1. GaInCu (P4_2/mmc, no. 131): r²SCAN electrons per atom (filled shells, Cu 3d) 9.7, band centre from the Fermi level (filled shells, Cu 3d) -3.71 eV, electrons per atom (filled shells, In 5s) 1.1, band centre from the Fermi level (filled shells, In 5s) -5.90 eV, electrons per atom (filled shells, In 5p) 2.1, band centre from the Fermi level (filled shells, In 5p) -3.76 eV